Computed values

orthorhombic Ti$_6$SiN$_4$ (Cmcm, orthorhombic), (010) facet, terminated by 2 Ti over Si
functional: r²SCAN
vacuum work function: 4.01 eV